First-principles data

1. dehydrated surface of amorphous SiO2 bearing strained, exposed Si centers and 1.4 free OH groups per square nanometer, reaction SiHCl3 → SiHCl2* + Cl* (opening one of the surface's Si-O bonds), 1.45 nm² supercell: r2SCAN+rVV10 (remark: not checked against measurements; one patch of a glass that a learned potential made; the slab has a lower form) ΔE, separated reactants → adsorbed products, annealed surface -1.43 eV
2. Si (001) 2x1 (clean surface), reaction SbH3(g) → SbH2* + H* (dissociative adsorption) at facing atoms of two dimer rows (bare Si and bare Si), 2.36 nm² supercell: HSE06-D3(BJ)//r2SCAN+rVV10 (remark: not checked against measurements; a state with two lone dangling bonds may have a lower, spin-polarized form) final-state energy referenced to the separated reactants -2.55 eV
3. the reaction Al(hfac)(CH3)2* → Al(hfac)(CH3)* + CH3* on Al-terminated θ-CuAl2(001), hfac: hexafluoroacetylacetonate: r2SCAN+rVV10//rev-vdW-DF2 (remark: this method puts whole depositions too far uphill) energy change of the surface reaction, each species adsorbed on its own -0.23 eV
4. surface reaction AlH(CH3)2* + ScCl3* ⟶ AlH(CH3)2Cl* + ScCl2* on the Al/Sc-terminated Al3Sc(111) slab: r2SCAN+rVV10//rev-vdW-DF2 (remark: this method puts whole depositions too far uphill) energy change of the surface reaction, each species adsorbed on its own 0.80 eV
5. bond scission of adsorbed CH3CHCH2 that gives CH2CHCH2* and H* on ruthenium (0001): r2SCAN+rVV10//rev-vdW-DF2 (remark: not checked against measurements) energy change of the surface reaction, each species adsorbed on its own -0.47 eV
6. bond scission of adsorbed CH3C(O)N that gives CH3CN* and O* on copper (111): rev-vdW-DF2 (remark: not checked against measurements) energy change of the surface reaction, each species adsorbed on its own 0.88 eV
7. reaction IrCp(CO)2* → Ir(CO)2* + (Cp)* on Al/Ir-terminated IrAl(110): r2SCAN+rVV10//rev-vdW-DF2 (remark: this method puts whole depositions too far uphill) energy change of the surface reaction, each species adsorbed on its own -0.05 eV
8. bond scission of adsorbed CH3CH2CH2C that gives CH3CH2CHC* and H* on iridium (211): rev-vdW-DF2 (remark: not checked against measurements) energy change of the surface reaction, each species adsorbed on its own -0.31 eV